Simulation summary

Formula  Symmetry  Functional  Remark  Result
Al2GaScN4  Cm, #8  DFT-PBEsol  -  directionally averaged hole effective mass (harmonic mean) 2.244 m0; shear modulus (VRH average) 78.96 GPa; E_Hill 206.5 GPa; Poisson's ratio (Voigt–Reuss–Hill average) 0.307; vL (polycrystal) 8.406 km s⁻¹
chalcopyrite TlAgSe2  I-42d, #122  DFT-r2SCAN  -  lattice parameter a 6.177 angstrom; unit cell dimension c 12.27 angstrom; D_calc 6.672 g/cm³; nearest-neighbor distance averaged over all atoms 2.655 angstrom; shortest Se–neighbor distance in the first coordination shell 2.641 angstrom; longest Se–neighbour distance in the first coordination sphere 2.697 angstrom
GaCdAsS  R3m, #160  DFT-PBEsol  -  elastic stiffness coefficient c13 39.97 GPa; elastic stiffness coefficient c33 127.6 GPa; elastic stiffness coefficient c44 24.62 GPa; Poisson's ratio (Voigt–Reuss–Hill average) 0.306; vL (polycrystal) 4.535 km s⁻¹; aggregate shear-wave velocity VS 2.398 km s⁻¹
KSiO2H  Cmcm, #63  DFT-PBEsol  doubtful  atomic volume 24.7 Å³/atom